Simulation summary

formula  space group  theory  remark  alloy formation enthalpy from the Pm parent compounds Ge₃Si₅C₄ and Sn₃Si₅C₄ [meV per atom]
SnGe2Si5C4  Pm  rSCAN  doubtful: it includes the strain energy of another functional's geometry  11.85